Calculated properties

formula, system, method, remark, "ΔE(stoichiometric → N-rich interface), with N taken from N2 at 0 K, uncorrected [eV per N added]"
short-circuited Mo(110)/wurtzite Al0.67Sc0.33N(0001)/Mo(110) capacitor, "8 cation planes thick, ordered alloy with zigzag chains of the rarer cation, bcc Mo strained to fit the film, abrupt single-domain model, with 2/3 N added for each outermost cation at its top interface, polarized toward the top interface", LDA on r2SCAN+rVV10 geometries, not checked against measurements; includes any change in the interface's reconstruction, -2.25
short-circuited Al(111)/wurtzite Al0.67Sc0.33N(0001)/Al(111) capacitor, "8 cation planes thick, ordered alloy with zigzag chains of the rarer cation, fcc Al strained to fit the film, abrupt single-domain model, with 2/3 N added for each outermost cation at its top interface, polarized away from the top interface", PBEsol with a finer k-mesh on r2SCAN+rVV10 geometries, not checked against measurements; an electrode reconstructed; an electrode reconstructed in the reference capacitor; includes any change in the interface's reconstruction, -2.25